Computed values

2H-CuScO2
functional: GGA-PBEsol
remark: doubtful
reciprocal of the direction-averaged inverse hole effective mass: 1.962 m0

HfMoN2 (P-3m1)
functional: GGA-PBE
formation energy per atom: -0.79 eV/atom

monoclinic magnesium lead zinc telluride MgPb2ZnTe4 (Cm)
functional: PET-OMat-S (machine-learned potential)
compression modulus: 31 GPa

trigonal ZnCdSeTe (P3m1), periodic 4/4 multilayer
functional: PET-OMat-S (machine-learned potential)
volume per atom: 29.8 Å^3/atom

vanadium sulfide VS2, 2D sheet, bilayer, 0° twist, S atop S
functional: DFT-LDA
remark: doubtful
adhesion energy between the two layers: 0.233 J m-2

trigonal Sn2Ge2S4Se3Te (P3m1), periodic 2/2 multilayer
functional: DFT-LDA
volume per atom: 21.9 Å^3/atom

monoclinic Zr4S4SeTe3 (Cm)
functional: GGA-PBEsol
density ρ: 5.192 g/cm^3
mean NN distance: 2.638 Å
a: 12.65 Å
lattice constant b: 7.946 Å
cell length c: 7.456 Å
conventional unit-cell parameter β: 125.5 degrees

trigonal ordered In0.5Ga0.5Sb (P3m1), periodic 1/1 multilayer
functional: GGA-PBEsol
S-wave velocity of the polycrystalline material: 2.054 km s⁻¹
θD^el: 215.6 K

Ir2Pd3 (Immm)
functional: GGA-PBEsol
formation energy per atom: 0.14 eV/atom

AlBN2 (P3m1)
functional: GW (G0W0@PBE)
computed electronic band gap: 5.60 eV

ordered In0.5Ga0.5Te, 2D sheet, bilayer, 180° twist, Te on top of Te
functional: PBE+D3(BJ)
remark: doubtful
E_vac − E_CBM: 3.94 eV

hexagonal lanthanum yttrium chloride LaYCl6 (P-6)
functional: GGA-PBE
remark: doubtful: it includes the strain energy of another functional's geometry
formation energy per atom: -2.36 eV/atom